Calculated properties

[r²SCAN] amorphous mixed oxide of indium, gallium and zinc in the atomic proportions 1:1:2, 90 O atoms, defect-free, quenched sample 7 (remark: not checked against measurements; a learned potential made the glass): site-to-site standard deviation of the initial-state oxygen 1s core-level shift = 0.35 eV, minimum initial-state O 1s binding energy shift relative to the mean = -0.83 eV, ΔBE_max(O 1s) (initial-state approximation, referenced to the site average) = 0.88 eV